Computed values

formula	symmetry	system	measured	theory	result
Nb3Os	P4/mmm	-	Nb3Os (Pm-3n): density 11.59 g/cm³	r2SCAN	density 11.62 g/cm3; mean nearest-neighbor separation 2.792 Å; unit-cell parameter a 4.567 Å; unit-cell edge length c 3.215 Å; ⟨d⟩ from the Os site to its 8 NNs 2.792 Å
trigonal CsGeBiCl6	P312, #149	-	-	PBEsol	density 3.253 g/cm3; mean nearest-neighbor separation 2.756 Å; unit-cell parameter a 6.960 Å; unit-cell edge length c 7.631 Å; ⟨d⟩ from the Cl site to its 2 NNs 2.688 Å
monoclinic IrPbTe4	P2/m, #10	-	-	r2SCAN+rVV10	density 9.066 g/cm3; mean nearest-neighbor separation 2.738 Å; unit-cell parameter a 5.366 Å; unit-cell parameter b 4.112 Å; unit-cell edge length c 7.563 Å; conventional-cell β 92.92 deg
Ag2TiGaO4	C2/m	-	-	PBEsol	density 6.841 g/cm3; mean nearest-neighbor separation 2.030 Å; unit-cell parameter a 5.134 Å; unit-cell parameter b 2.962 Å; unit-cell edge length c 12.68 Å; conventional-cell β 90.07 deg
trigonal NiCo2Pd	P3m1, #156	-	-	PBEsol	density 10.11 g/cm3; mean nearest-neighbor separation 2.446 Å; unit-cell parameter a 2.560 Å; unit-cell edge length c 8.187 Å; ⟨d⟩ from the Ni site to its 12 NNs 2.547 Å
Ba2LaSbO6	Fm-3m	-	-	PBEsol	density 6.533 g/cm3; mean nearest-neighbor separation 2.240 Å; unit-cell parameter a 8.626 Å; ⟨d⟩ from the La site to its 6 NNs 2.317 Å
Ca2SiSe4	Cmmm	-	-	r2SCAN	density 3.695 g/cm3; mean nearest-neighbor separation 2.639 Å; unit-cell parameter a 8.575 Å; unit-cell parameter b 11.59 Å; unit-cell edge length c 3.834 Å; ⟨d⟩ from the Si site to its 6 NNs 2.551 Å
Gd2PtAl4Si2	I4/mmm	-	-	PBEsol	density 6.638 g/cm3; mean nearest-neighbor separation 2.648 Å; unit-cell parameter a 4.172 Å; unit-cell edge length c 19.36 Å; ⟨d⟩ from the Pt site to its 8 NNs 2.510 Å
rhombohedral In2Ga2N3As	R3m, #160	-	-	r2SCAN	density 6.276 g/cm3; mean nearest-neighbor separation 2.064 Å; unit-cell parameter a 3.556 Å; unit-cell edge length c 35.22 Å; ⟨d⟩ from the N site to its 4 NNs 2.120 Å
orthorhombic CsBS2	Immm, #71	-	-	r2SCAN	density 3.269 g/cm3; mean nearest-neighbor separation 2.312 Å; unit-cell parameter a 5.222 Å; unit-cell parameter b 7.069 Å; unit-cell edge length c 11.44 Å; ⟨d⟩ from the B site to its 4 NNs 1.938 Å
cubic NbPtCu4	F-43m, #216	+1.2% (001) biaxial strain	-	r2SCAN	density 11.51 g/cm3; mean nearest-neighbor separation 2.520 Å; shortest Pt–X distance (X in the first shell) 2.783 Å; maximum first-shell bond length around platinum 2.940 Å; out-of-plane strain ε_⊥ for the (001) orientation -1.047 %
orthorhombic Pb4SSe2Te	Fmmm, #69	-	-	r2SCAN	density 7.868 g/cm3; mean nearest-neighbor separation 3.036 Å